Relaxed structures from a DFT study of Ti on Si's site at the C core of the Lomer edge dislocation in SiC (F-43m)

They can include metastable forms and reference structures, such as a clean host or a free molecule. Learned potentials proposed many of the starting structures, and made any amorphous part.

The defect in the dipole's cell (C280Si279Ti), relaxed in r2SCAN:
560
Lattice="15.3561 -15.482 -1.5404 15.3562 15.482 1.5401 0 0 12.3218" pbc="T T T"
Si 15.32 -13.817 0
C 16.972 -12.722 0
C 13.939 -12.635 0
Si 15.75 -9.391 0
Si 18.828 -9.442 0
Si 12.744 -9.311 0
Si 9.732 -9.204 0
C 20.432 -8.355 0
C 14.282 -8.257 0
C 17.316 -8.302 0
C 8.19 -8.193 0
C 11.273 -8.203 0
Si 6.648 -5.16 0
Si 9.725 -5.159 0
Si 12.734 -5.069 0
Si 15.731 -4.987 0
Si 18.818 -4.95 0
Si 21.962 -4.885 -0.001
Si 25.118 -4.885 0
C 8.186 -4.174 0
C 5.176 -4.057 0
C 11.196 -4.056 0
C 14.164 -3.904 0
C 17.214 -3.86 0
C 20.336 -3.795 -0.001
C 26.745 -3.796 0
C 23.537 -3.699 -0.001
Si 7.035 -1.038 0
Si 9.335 -1.037 0
Si 4.172 -0.677 0
Si 12.197 -0.676 0
Si 1.115 -0.582 0
Si 15.248 -0.582 0
Si 18.348 -0.516 0.001
Si 28.709 -0.508 0.005
Si 21.52 -0.374 -0.008
Si 25.494 -0.401 -0.03
C 15.054 -14.903 1.539
Si 17.125 -11.629 1.541
Si 14.079 -11.549 1.546
C 18.761 -10.56 1.541
C 15.67 -10.483 1.542
Si 8.188 -7.181 1.54
Si 11.273 -7.183 1.541
Si 14.289 -7.191 1.542
Si 17.325 -7.191 1.541
Si 20.434 -7.206 1.54
Si 23.542 -7.211 1.54
C 6.641 -6.174 1.54
C 9.734 -6.173 1.54
C 12.778 -6.115 1.541
C 15.789 -6.078 1.541
C 18.867 -6.075 1.54
C 21.986 -6.039 1.54
Si 8.185 -3.172 1.54
Si 5.247 -3.015 1.54
Si 11.122 -3.014 1.54
Si 14.039 -2.82 1.54
Si 17.093 -2.759 1.54
Si 20.248 -2.671 1.54
Si 26.821 -2.672 1.54
Si 23.525 -2.546 1.54
C 6.768 -2.047 1.54
C 9.601 -2.046 1.54
C 3.925 -1.758 1.54
C 12.444 -1.757 1.54
C 15.462 -1.669 1.54
C 18.554 -1.613 1.54
C 28.513 -1.609 1.54
C 21.757 -1.483 1.54
C 25.292 -1.492 1.54
Si 6.232 1.435 1.54
Si 10.141 1.436 1.54
Si 3.047 1.598 1.54
Si 13.33 1.598 1.54
Si 16.425 1.662 1.54
Si 19.455 1.756 1.54
Si 27.676 1.802 1.54
Ti 24.964 1.891 1.54
Si 22.295 2.06 1.54
C 8.187 2.408 1.54
C 4.779 2.655 1.54
C 11.597 2.655 1.54
C 14.768 2.756 1.54
C 17.828 2.827 1.54
C 20.735 3.038 1.54
C 26.478 3.157 1.54
C 23.613 3.297 1.54
Si 6.622 5.943 1.54
Si 9.754 5.943 1.54
Si 12.906 6.037 1.54
Si 15.988 6.082 1.54
Si 19.001 6.158 1.54
Si 22.014 6.265 1.54
C 8.187 7.108 1.54
C 11.3 7.126 1.54
C 14.421 7.174 1.541
C 17.46 7.214 1.54
C 20.469 7.268 1.54
Si 18.996 10.41 1.54
Si 12.909 10.53 1.541
Si 15.998 10.493 1.541
C 14.512 11.623 1.541
C 17.565 11.576 1.541
C 12.695 -10.348 1.556
Si 15.308 -13.818 3.081
C 16.965 -12.724 3.08
C 13.912 -12.648 3.08
Si 15.749 -9.391 3.083
Si 18.827 -9.442 3.081
Si 12.745 -9.304 3.089
Si 9.73 -9.2 3.084
C 20.431 -8.355 3.081
C 14.283 -8.253 3.086
C 17.315 -8.302 3.081
C 8.188 -8.191 3.082
C 11.272 -8.2 3.084
Si 6.648 -5.16 3.08
Si 9.725 -5.159 3.081
Si 12.734 -5.069 3.081
Si 15.731 -4.986 3.081
Si 18.818 -4.95 3.081
Si 21.962 -4.885 3.081
Si 25.118 -4.885 3.081
C 8.186 -4.174 3.08
C 5.176 -4.057 3.08
C 11.195 -4.056 3.081
C 14.163 -3.904 3.081
C 17.214 -3.859 3.081
C 20.336 -3.794 3.081
C 26.745 -3.796 3.081
C 23.537 -3.699 3.082
Si 7.035 -1.038 3.08
Si 9.335 -1.037 3.08
Si 4.171 -0.677 3.081
Si 12.197 -0.676 3.08
Si 1.115 -0.582 3.081
Si 15.248 -0.582 3.08
Si 18.348 -0.516 3.08
Si 28.709 -0.508 3.075
Si 21.52 -0.374 3.088
Si 25.494 -0.401 3.11
C 5.893 0.377 3.08
C 10.477 0.378 3.081
C 2.792 0.515 3.08
C 13.576 0.515 3.08
C 16.663 0.576 3.081
C 19.753 0.669 3.081
C 27.295 0.694 3.072
C 22.698 1.044 3.102
Si 8.187 3.576 3.081
Si 4.907 3.761 3.081
Si 11.47 3.76 3.081
Si 14.612 3.849 3.081
Si 17.665 3.915 3.08
Si 20.623 4.093 3.08
Si 26.496 4.129 3.088
Si 23.574 4.269 3.08
C 6.596 4.781 3.081
C 9.779 4.781 3.081
C 12.974 4.919 3.081
C 16.072 4.99 3.08
C 19.064 5.102 3.079
C 22.034 5.255 3.078
C 25.081 5.281 3.086
Si 11.296 8.275 3.081
Si 14.408 8.286 3.08
Si 17.446 8.284 3.08
Si 20.462 8.293 3.079
C 9.741 9.443 3.081
C 12.864 9.404 3.081
C 15.944 9.399 3.08
C 18.955 9.362 3.08
Si 14.627 12.726 3.081
Si 17.685 12.661 3.08
C 16.259 13.812 3.081
C 24.275 0.975 3.219
C 15.063 -14.905 4.62
Si 14.071 -11.56 4.621
Si 17.12 -11.631 4.621
C 18.758 -10.561 4.621
C 15.663 -10.487 4.621
C 12.676 -10.369 4.622
Si 8.186 -7.179 4.621
Si 11.272 -7.18 4.622
Si 14.289 -7.189 4.624
Si 17.324 -7.191 4.622
Si 20.433 -7.206 4.621
Si 23.542 -7.212 4.621
C 6.639 -6.174 4.621
C 9.733 -6.172 4.622
C 12.778 -6.113 4.622
C 15.789 -6.077 4.623
C 18.866 -6.076 4.621
C 21.986 -6.04 4.621
Si 8.185 -3.172 4.621
Si 5.248 -3.015 4.621
Si 11.123 -3.014 4.62
Si 14.04 -2.819 4.621
Si 17.095 -2.758 4.621
Si 20.253 -2.672 4.623
Si 26.834 -2.68 4.627
Si 23.536 -2.55 4.625
C 6.769 -2.047 4.621
C 9.601 -2.046 4.621
C 3.926 -1.758 4.621
C 12.444 -1.756 4.621
C 15.464 -1.669 4.621
C 18.558 -1.612 4.621
C 28.52 -1.608 4.618
C 21.767 -1.49 4.625
C 25.32 -1.509 4.641
Si 6.231 1.435 4.621
Si 10.14 1.435 4.621
Si 3.043 1.598 4.621
Si 13.328 1.598 4.621
Si 16.418 1.661 4.621
Si 19.438 1.756 4.621
Si 27.639 1.767 4.623
Si 22.25 2.082 4.627
Si 24.824 2.074 4.647
C 8.186 2.408 4.621
C 4.777 2.655 4.621
C 11.596 2.655 4.621
C 14.764 2.756 4.621
C 17.816 2.828 4.621
C 20.7 3.046 4.623
C 26.378 3.053 4.62
C 23.542 3.316 4.626
Si 6.621 5.943 4.621
Si 9.753 5.943 4.621
Si 12.905 6.037 4.621
Si 15.987 6.082 4.62
Si 18.999 6.159 4.619
Si 22.01 6.269 4.618
C 8.187 7.108 4.621
C 11.3 7.126 4.621
C 14.42 7.175 4.62
C 17.458 7.215 4.62
C 20.466 7.27 4.618
Si 18.996 10.41 4.62
Si 12.909 10.53 4.62
Si 15.998 10.493 4.62
C 14.512 11.623 4.62
C 17.564 11.575 4.62
Si 15.311 -13.819 6.161
C 16.966 -12.724 6.161
C 13.914 -12.65 6.161
Si 15.745 -9.394 6.161
Si 18.825 -9.443 6.161
Si 12.736 -9.315 6.161
Si 9.727 -9.204 6.161
C 20.43 -8.356 6.161
C 14.276 -8.26 6.161
C 17.312 -8.304 6.161
C 8.186 -8.192 6.161
C 11.269 -8.203 6.161
Si 6.647 -5.16 6.161
Si 9.724 -5.157 6.161
Si 12.734 -5.067 6.161
Si 15.732 -4.984 6.161
Si 18.819 -4.95 6.162
Si 21.964 -4.886 6.162
Si 25.121 -4.887 6.162
C 8.185 -4.174 6.161
C 5.176 -4.057 6.161
C 11.195 -4.055 6.161
C 14.164 -3.903 6.161
C 17.216 -3.858 6.161
C 20.338 -3.795 6.162
C 26.751 -3.802 6.164
C 23.542 -3.702 6.163
Si 7.036 -1.038 6.161
Si 9.336 -1.038 6.161
Si 4.174 -0.677 6.161
Si 12.197 -0.676 6.161
Si 1.122 -0.582 6.161
Si 15.25 -0.582 6.161
Si 18.356 -0.517 6.161
Si 28.729 -0.514 6.161
Si 21.553 -0.369 6.162
Si 25.537 -0.369 6.169
C 5.894 0.377 6.161
C 10.477 0.378 6.161
C 2.795 0.515 6.161
C 13.577 0.515 6.161
C 16.666 0.576 6.161
C 19.764 0.67 6.161
C 27.324 0.674 6.161
C 22.732 1.062 6.165
C 24.366 1.064 6.187
Si 8.186 3.575 6.161
Si 4.905 3.761 6.161
Si 11.468 3.76 6.161
Si 14.61 3.849 6.161
Si 17.659 3.916 6.161
Si 20.61 4.099 6.162
Si 26.476 4.105 6.161
Si 23.544 4.288 6.162
C 6.595 4.781 6.161
C 9.778 4.781 6.161
C 12.972 4.919 6.161
C 16.069 4.991 6.161
C 19.055 5.107 6.161
C 22.014 5.269 6.161
C 25.072 5.273 6.161
Si 11.296 8.274 6.161
Si 14.407 8.286 6.16
Si 17.445 8.285 6.16
Si 20.461 8.293 6.159
C 9.742 9.442 6.161
C 12.864 9.403 6.16
C 15.943 9.399 6.16
C 18.954 9.362 6.16
Si 14.631 12.726 6.159
Si 17.687 12.661 6.161
C 16.262 13.812 6.161
C 15.063 -14.905 7.702
Si 14.071 -11.56 7.701
Si 17.12 -11.631 7.701
C 18.758 -10.561 7.701
C 15.663 -10.487 7.701
C 12.676 -10.369 7.7
Si 8.186 -7.179 7.701
Si 11.272 -7.18 7.7
Si 14.289 -7.189 7.699
Si 17.324 -7.191 7.701
Si 20.433 -7.207 7.701
Si 23.543 -7.213 7.701
C 6.639 -6.174 7.701
C 9.733 -6.172 7.701
C 12.778 -6.113 7.7
C 15.789 -6.077 7.7
C 18.866 -6.077 7.701
C 21.987 -6.041 7.701
Si 8.186 -3.172 7.702
Si 5.249 -3.015 7.701
Si 11.123 -3.014 7.702
Si 14.04 -2.819 7.701
Si 17.097 -2.758 7.701
Si 20.256 -2.67 7.701
Si 26.833 -2.674 7.701
Si 23.543 -2.544 7.701
C 6.769 -2.047 7.701
C 9.602 -2.046 7.701
C 3.927 -1.758 7.701
C 12.445 -1.756 7.701
C 15.465 -1.669 7.701
C 18.56 -1.612 7.701
C 28.526 -1.612 7.701
C 21.773 -1.486 7.701
C 25.318 -1.491 7.701
Si 6.231 1.435 7.701
Si 10.141 1.435 7.701
Si 3.044 1.598 7.701
Si 13.328 1.598 7.701
Si 16.419 1.661 7.701
Si 19.441 1.756 7.701
Si 27.647 1.762 7.701
Si 22.259 2.084 7.701
Si 24.835 2.087 7.701
C 8.186 2.408 7.701
C 4.777 2.655 7.701
C 11.596 2.655 7.701
C 14.764 2.756 7.701
C 17.817 2.828 7.701
C 20.704 3.046 7.701
C 26.387 3.053 7.701
C 23.545 3.324 7.701
Si 6.62 5.943 7.701
Si 9.753 5.942 7.701
Si 12.904 6.037 7.701
Si 15.985 6.083 7.701
Si 18.994 6.162 7.701
Si 22.003 6.275 7.701
C 8.187 7.107 7.701
C 11.299 7.126 7.701
C 14.419 7.175 7.701
C 17.455 7.217 7.701
C 20.461 7.275 7.701
Si 18.996 10.409 7.701
Si 12.913 10.527 7.703
Si 15.999 10.493 7.701
C 14.514 11.622 7.7
C 17.566 11.575 7.701
Si 15.308 -13.818 9.242
C 16.965 -12.724 9.242
C 13.912 -12.648 9.242
Si 15.749 -9.391 9.239
Si 18.827 -9.442 9.241
Si 12.745 -9.304 9.234
Si 9.73 -9.2 9.238
C 20.432 -8.355 9.241
C 14.283 -8.253 9.236
C 17.315 -8.302 9.241
C 8.188 -8.191 9.24
C 11.272 -8.2 9.238
Si 6.648 -5.16 9.242
Si 9.725 -5.159 9.242
Si 12.734 -5.069 9.241
Si 15.732 -4.986 9.241
Si 18.819 -4.95 9.24
Si 21.964 -4.886 9.24
Si 25.121 -4.887 9.24
C 8.186 -4.174 9.242
C 5.177 -4.057 9.242
C 11.196 -4.056 9.242
C 14.164 -3.904 9.241
C 17.215 -3.859 9.241
C 20.338 -3.796 9.24
C 26.751 -3.802 9.238
C 23.542 -3.702 9.239
Si 7.036 -1.038 9.242
Si 9.336 -1.038 9.242
Si 4.174 -0.677 9.242
Si 12.197 -0.676 9.242
Si 1.122 -0.582 9.242
Si 15.251 -0.582 9.242
Si 18.356 -0.517 9.241
Si 28.729 -0.514 9.241
Si 21.553 -0.369 9.24
Si 25.537 -0.369 9.233
C 5.894 0.377 9.242
C 10.477 0.378 9.242
C 2.795 0.515 9.242
C 13.577 0.515 9.242
C 16.666 0.576 9.242
C 19.764 0.67 9.242
C 27.324 0.674 9.241
C 22.732 1.062 9.237
C 24.366 1.064 9.216
Si 8.186 3.575 9.242
Si 4.905 3.761 9.242
Si 11.468 3.76 9.242
Si 14.61 3.849 9.241
Si 17.659 3.916 9.241
Si 20.61 4.099 9.241
Si 26.476 4.105 9.241
Si 23.544 4.288 9.241
C 6.595 4.781 9.242
C 9.778 4.781 9.242
C 12.972 4.92 9.242
C 16.069 4.991 9.241
C 19.055 5.107 9.241
C 22.014 5.269 9.241
C 25.072 5.273 9.241
Si 11.298 8.273 9.242
Si 14.409 8.285 9.242
Si 17.445 8.285 9.242
Si 20.461 8.293 9.243
C 9.743 9.44 9.242
C 12.867 9.4 9.242
C 15.944 9.399 9.242
C 18.954 9.363 9.242
Si 14.633 12.723 9.242
Si 17.689 12.66 9.242
C 16.265 13.812 9.242
C 15.054 -14.903 10.783
Si 17.125 -11.629 10.781
Si 14.079 -11.549 10.776
C 18.761 -10.56 10.781
C 15.67 -10.483 10.78
C 12.695 -10.348 10.766
Si 8.188 -7.181 10.782
Si 11.273 -7.183 10.781
Si 14.289 -7.191 10.78
Si 17.325 -7.191 10.781
Si 20.434 -7.206 10.781
Si 23.543 -7.212 10.781
C 6.641 -6.174 10.782
C 9.734 -6.173 10.782
C 12.778 -6.115 10.781
C 15.789 -6.079 10.781
C 18.867 -6.076 10.781
C 21.987 -6.04 10.781
Si 8.186 -3.172 10.782
Si 5.248 -3.015 10.782
Si 11.123 -3.014 10.782
Si 14.04 -2.82 10.782
Si 17.095 -2.759 10.781
Si 20.253 -2.672 10.779
Si 26.834 -2.68 10.775
Si 23.536 -2.55 10.777
C 6.769 -2.047 10.782
C 9.602 -2.046 10.782
C 3.926 -1.758 10.782
C 12.444 -1.757 10.782
C 15.464 -1.669 10.782
C 18.558 -1.613 10.782
C 28.52 -1.607 10.785
C 21.767 -1.49 10.778
C 25.32 -1.51 10.762
Si 6.231 1.435 10.782
Si 10.14 1.435 10.782
Si 3.043 1.598 10.782
Si 13.328 1.598 10.782
Si 16.418 1.661 10.781
Si 19.438 1.756 10.781
Si 27.639 1.767 10.78
Si 22.25 2.082 10.775
Si 24.824 2.074 10.756
C 8.186 2.408 10.782
C 4.777 2.655 10.782
C 11.596 2.655 10.782
C 14.764 2.756 10.782
C 17.816 2.828 10.781
C 20.7 3.046 10.779
C 26.378 3.053 10.783
C 23.542 3.316 10.776
Si 6.621 5.943 10.782
Si 9.753 5.942 10.782
Si 12.906 6.037 10.782
Si 15.987 6.082 10.782
Si 18.999 6.159 10.783
Si 22.01 6.269 10.785
C 8.187 7.107 10.782
C 11.3 7.125 10.782
C 14.42 7.174 10.782
C 17.458 7.215 10.783
C 20.466 7.27 10.784
Si 18.997 10.41 10.783
Si 12.913 10.527 10.781
Si 15.999 10.493 10.783
C 14.514 11.622 10.783
C 17.566 11.575 10.782
C 24.275 0.975 12.184
C 5.893 0.377 12.322
C 10.477 0.378 12.322
C 2.792 0.515 12.322
C 13.576 0.515 12.322
C 16.663 0.576 12.322
C 19.753 0.669 12.322
C 27.295 0.694 12.33
C 22.698 1.044 12.301
Si 8.187 3.575 12.322
Si 4.907 3.761 12.322
Si 11.47 3.76 12.322
Si 14.612 3.849 12.322
Si 17.665 3.915 12.322
Si 20.623 4.093 12.323
Si 26.496 4.129 12.315
Si 23.574 4.269 12.322
C 6.596 4.781 12.322
C 9.779 4.781 12.322
C 12.974 4.919 12.322
C 16.073 4.99 12.322
C 19.064 5.102 12.323
C 22.034 5.255 12.324
C 25.081 5.281 12.317
Si 11.297 8.274 12.322
Si 14.408 8.286 12.323
Si 17.446 8.284 12.323
Si 20.462 8.293 12.324
C 9.742 9.442 12.322
C 12.865 9.403 12.323
C 15.944 9.399 12.323
C 18.956 9.362 12.323
Si 14.631 12.726 12.324
Si 17.688 12.661 12.322
C 16.262 13.812 12.322
